{"compound": "the gas-phase reaction Ge(OEt)4 + H2S → Ge(OEt)3(SH) + EtOH", "method": "PBE0-D3(BJ)", "remark": "not checked against measurements; the barrier from the reactants' complex may be much higher", "ΔH‡ (298 K), one step, relative to separated reactants [kJ mol⁻¹]": 58.2, "ΔS^‡ of the elementary step at 298 K and 1 bar, vs. separated reactants [J/(mol K)]": -162}
{"compound": "gas-phase oxidative addition of SiH4 to PtCl2(CO)2 to form PtH(SiH3)Cl2(CO)2", "method": "r²SCAN-D4//ωB97X-D3(BJ)", "remark": "the same calculation in ωB97M-V missed its lab check on activation energies", "activation enthalpy ΔH‡ at 298 K for the singlet pathway from isolated reactants [kJ mol⁻¹]": 95.1}